First-principles data

LAK run on VZrCrRu (P4mm), on the lattice of TaZrCrRu (remark: doubtful) finished: density of states N(E) averaged over approximately EF ± 0.2 eV = 0.807 states/eV per atom, avg. Fermi velocity vF = 2.571 10⁵ m/s, near-EF spin polarization = -76.01 %, maximum atom-resolved spin moment = 2.528 μ_B
WC run on Hf3NbC2N2 (P4mm) finished: density of states N(E) averaged over approximately EF ± 0.2 eV = 0.279 states/eV per atom
rMS-RPBEl run on Mg2Y3Hf (P4/mmm) finished: density of states N(E) averaged over approximately EF ± 0.2 eV = 0.917 states/eV per atom
r2SCAN run on LaBiRuAlO6 (R3), external pressure of 3 GPa finished: density of states N(E) averaged over approximately EF ± 0.2 eV = 0.404 states/eV per atom, near-EF spin polarization = -99.89 %, maximum atom-resolved spin moment = 0.648 μ_B